Formula & Symmetry & System & Theory & Remark & Result \\
\hline
Mo & Im-3m, No. 229 & ordered P-for-Mo substitution (1 per 16 Mo sites), Mo$_{15}$P cell in Pm-3m, no net charge & r²SCAN & - & lattice constant a$_{avg}$ expressed for the parent unit cell 3.133 Å \\
bare Co(0001) surface & - & Si atom (in SiH3; bonded to 3 H, and to 3 Co of the surface) of the adsorbed product of the step SiH3(NiPr2) → SiH3* + NiPr2*, adsorbed at a surface density of 1.19 × 10¹⁴ per cm² & r2SCAN+rVV10 & the product may have lower forms & shortest Si–H bond length 1.49 Å; maximum bond distance r$_{max}$(Si–H) 1.67 Å; shortest adsorbate–surface Si–Co distance 2.23 Å; longest Si–Co bond length to the surface 2.27 Å; z coordinate relative to the highest non-hydrogen atom of the slab without adsorbate 1.8 Å \\
wurtzite AlN & P6$_{3}$mc, No. 186 & B-for-Al substitution adjacent to a Si-for-Al substitution (B$_{Al}$–Si$_{Al}$), charge 0, spin 1/2, about C1 symmetry, nucleus: Si with 4 N at 1.69 to 1.80 Å, part of the defect, 3.78 Å from the atom with the most spin & DD-PBE0 on HSE06 geometries & the isotropic part lacks core polarization & Fermi-contact hyperfine coupling a for silicon-29 0.20 MHz; ²⁹Si anisotropic HFCC A$_{aniso}$ (A∥ = A$_{iso}$ + 2A_aniso) -0.15 MHz \\
β-Ga$_{2}$O$_{3}$ & C2/m, No. 12 & S-for-O substitution adjacent to a Zn-for-Ga substitution (S$_{O}$–Zn$_{Ga}$), charge 0, spin 1/2, on the Ga site with 4 O at a mean 1.84 Å and the O site with 3 Ga at a mean 1.91 Å, about Cs symmetry, nucleus: O with 2 Ga at 1.81 to 1.87 Å and 1 Zn at 1.87 Å, 3.02 Å from the atom with the most spin, mean of 2 alike & PBEsol on HSE06 geometries & this charge is never the stable one & Fermi contact hyperfine coupling a$_{iso}$ of ¹⁷O -6.59 MHz; A$_{dip}$(¹⁷O) (A∥ = A$_{iso}$ + 2A_dip) -8.96 MHz; eQV_zz/h at the ¹⁷O nucleus 5.75 MHz; net unpaired spin inside the atomic Voronoi polyhedron 0.055 electrons \\
an As vacancy near the interface of HfO2 on GaAs(110) & - & 5.0 Å into the GaAs from interface 1, the upper (110) face of GaAs against HfO2, at a site bonded to 4 Ga & HSE & one site in one model; the defect moves or rebonds away from this site & total spin magnetic moment (q = -3) 0.00 Bohr magnetons; d$_{min}$(Ga–Ga) across the vacancy, q = -3 2.41 Å \\
HfO$_{4}$Si & I4$_{1}$/amd, No. 141 & Ni-for-Hf substitution (Ni$_{Hf}$), total magnetic moment 2 μB for q = -2 and 1 μB for q = -3 & r²SCAN & this method missed its lab check & (2−/3−) triple acceptor level above the valence band 5.81 eV; (2−/3−) triple acceptor level below the conduction band 0.18 eV \\
NTa & P-62m, No. 189 & Fe-for-N substitution (Fe$_{N}$), element-rich limits at μ$_{i}$ = μ$_{i}$(pure element) or where a vacancy formation energy reaches zero, other compounds neglected & optB86b-vdW on r2SCAN geometries & not checked against measurements; may not be converged with the cell's size & heat of solution of bulk iron at the Ta-rich limit 3.62 eV; heat of solution of bulk iron at the N-rich limit 6.31 eV \\
the aqueous cleavage of the Si-O bond of Si(CH=CH2)(CH3)2-OSiH3 (a cluster model of a silylated oxide or low-k film) by HF2⁻ & - & 3 further explicit waters, etchant at 1 mol/L, associative path & PBE0-D3(BJ)/SMD//B3LYP-D4 & this method missed its lab check & Δ‡G at 25 °C (greatest increase from the reactants or any preceding local minimum) 84.0 kJ/mol; base-10 logarithm of the per-bond Eyring rate in s⁻¹ at 25 °C and an etchant concentration of 1 mol L⁻¹ -1.9 \\
NH$_{3}$/NiAl(110) adsorption system (Al/Ni-terminated, 6.4 NH/nm² preadsorbed) & - & A = 0.94 nm² & rev-vdW-DF2 & this method missed its lab check on clean surfaces; the surface itself rearranges & binding energy to the surface (negative if bound) -0.59 eV; ΔE$_{ads}$ relative to the clean surface (positive = weaker adsorption) 0.29 eV \\
amorphous In-Ga-Zn oxide (In:Ga:Zn = 1:3:6) & - & Ga atom (bonded to 4 O at 1.81 to 1.83 Å), defect-free, quenched sample 8 & r2SCAN with semicore states & such values missed their lab check; a learned potential made the glass & C_Q(⁷¹Ga) -5.2 MHz \\
BAs & F-43m & in biaxial tension in (110), equal strains in the plane, free along its normal & r²SCAN & - & initial biaxial modulus 365 GPa \\
intermediate in the aqueous cleavage of the Si-Cl bond of Si(SiH3)3-Cl (a cluster model of silicon after a halogen's etch) by water & - & 2 further explicit waters, in pure water, associative path; at this point: adduct & ωB97M-V/SMD//B3LYP-D4 & - & Si(central)–Cl(leaving) Wiberg index 0.35; q$_{IAO}$(central Si) 0.33 e; IAO-derived partial atomic charge on the Cl being displaced -0.65 e; WBI of the newly formed Si–O bond 0.41 \\
transition state of the gas-phase protolysis WH2Cp2 + CH3C(O)OH → WH(CH3C(O)O)Cp2 + H2 & - & S = 0 pathway & ωB97X-D3(BJ) & - & forming H–H bond length 0.78 Å; H-H Mayer bond order (forming bond) 0.80 \\
O vacancy–NH complex near the amorphous SiO$_{2}$/amorphous InGaZnO$_{4}$ interface (model 2) & - & 1.3 Å from interface 2 on the amorphous InGaZnO$_{4}$ side & HSE & one site in one model; a lower structure may be missing; the passivant doesn't stay bonded at the defect; includes a wider rearrangement of the stack; an unsure charge correction; not checked against measurements & binding energy with respect to a gas-phase NH radical (positive when bound) for E$_{F}$ at the valence band edge of amorphous InGaZnO$_{4}$ 10.88 eV; binding energy relative to an isolated NH radical (positive if bound) with the Fermi level at midgap of amorphous InGaZnO$_{4}$ 5.63 eV \\
gallium zinc oxide (amorphous, 1 Ga per 5 Zn) & - & 10 O atoms (those within 4 Å of the defect) at an O vacancy holding one H (charge +1; as H on metal; the missing O was bonded to 2 Ga and 1 Zn; nearest metals Ga at 1.7 Å, Zn at 2.0 Å, Ga at 2.9 Å, Zn at 3.1 Å and Ga at 3.4 Å) & r²SCAN & not checked against measurements; a learned potential made the glass; without the cell's charged background, about 0.2 eV higher per unit of positive charge & site-averaged initial-state O 1s CLBE shift relative to the same sites without the defect 0.22 eV \\
IrCp(CO)2 adsorbed on Ir(211) precovered with 5.5 H per nm² & - & A = 1.82 nm² & RPBE//rev-vdW-DF2 & the same calculation in rev-vdW-DF2 missed its lab check on clean surfaces; an adsorbate's ring lies on the surface, and has nearly left its metal; a pose with a barely broken bond is lower; an adsorbed state may be short-lived; it may split as it lands & ΔE$_{ads}$ relative to the clean surface (positive = weaker adsorption) 1.48 eV \\
indium zinc oxide (amorphous, 2 In per 1 Zn) & - & In atom (bonded to 5 O and 1 H; to 5 O without the defect; 2.04 Å from the defect) at interstitial H (charge -1; as H on metal; nearest metals Zn at 1.7 Å, In at 2.0 Å, Zn at 2.5 Å, In at 3.1 Å and In at 3.3 Å) & HSE06 on r2SCAN geometries & such values missed their lab check, which had only other elements; a learned potential made the glass; usually not the lowest form at this charge; includes a lasting rearrangement of the glass & C_Q (e²qQ/h) of ¹¹⁵In 153 MHz \\
hexagonal GaN & - & Li-for-Ga substitution adjacent to an O-for-N substitution (Li$_{Ga}$–O$_{N}$), net charge +1, spin quantum number 1, approx. C1 local symmetry & HSE & - & total spin-up minus spin-down population of the Ga atoms -0.04 electrons; total spin-up minus spin-down population of the Li atoms 0.07 electrons; total spin-up minus spin-down population of the N atoms 1.97 electrons; total spin-up minus spin-down population of the O atoms 0.01 electrons \\
GaMe3 adsorbed on amorphous Ta2O5 with 4.7 OH per nm² & - & 0.79 intact molecules per nm² & r2SCAN+rVV10 & one small patch, and a learned potential made the glass; the surface is metastable, as it has a lower form & Bader charge on the adsorbate (net, positive for electron loss) -0.01 e; adsorption-induced change in vacuum level, ΔE$_{vac}$ 0.58 eV \\
quartz (O$_{2}$Si) & P3$_{2}$21, No. 154 & Hf-for-Si substitution adjacent to a Hf-for-Si substitution (Hf$_{Si}$–Hf$_{Si}$), charge -1, spin 1/2, about C1 symmetry, nucleus: O with 2 Hf at 1.93 to 1.97 Å, 1.97 Å from the atom with the most spin & r2SCAN on HSE06 geometries & in a test radical the isotropic part was over 25% off the all-electron value & Fermi contact hyperfine coupling a$_{iso}$ of ¹⁷O -13.8 MHz; A$_{dip}$(¹⁷O) (A∥ = A$_{iso}$ + 2A_dip) -11.3 MHz \\
gallium zinc oxide (amorphous, 2 Ga per 1 Zn) & - & Ga atom (bonded to 4 O; 3.80 Å from the defect) at an O vacancy with one H 3.4 Å away (charge +1; as H on metal; the missing O was bonded to 2 Ga and 1 Zn; the metals nearest to the vacant site are Ga at 1.7 Å, Ga at 2.0 Å, Zn at 2.1 Å, Ga at 3.3 Å and Zn at 3.4 Å) & r²SCAN & not checked against measurements; a learned potential made the glass; without the cell's charged background, about 0.2 eV higher per unit of positive charge; with the core hole its sign may differ & initial-state Ga 1s binding energy relative to the average for gallium in the defect-free film -0.20 eV; initial-state contribution to the Ga 1s binding energy shift, referenced to the same atom with no defect present -0.39 eV \\
anatase TiO2 with 1 Gd for Ti and 1 Ta for Ti in 16 formula units & - & lowest arrangement found, stress-free & DFT-LDA & the same calculation in r2SCAN+rVV10 missed its lab check; the rutile cell can't hold a distortion that may lower it; these methods wrongly put other TiO2 phases below rutile & ΔE$_{tot}$ w.r.t. the rutile-type phase -19.6 meV per formula unit \\
gas-phase reaction AlMeCl2(OH2) → AlMeCl2 + H2O & - & - & a collision-limit estimate on r2SCAN-D4//PBE0-D3(BJ) & not checked against measurements & upper limit of log10 k∞ (k∞ in s⁻¹) at 200 °C 6.5; upper limit of log10 k∞ (k∞ in s⁻¹) at 300 °C 8.4; upper limit of log10 k∞ (k∞ in s⁻¹) at 400 °C 9.7 \\
MoSi$_{2}$ & I4/mmm, No. 139 & B in an interstitial position adjacent to a vacant Mo site (B$_{i}$–Va$_{Mo}$), in a hole beside the vacant site & RPBE + defect scattering theory & not checked against measurements; only the initial slope, as a whole at.% may add far less & direction-averaged residual resistivity per atomic percent in the dilute limit 417 μΩ cm per at.% \\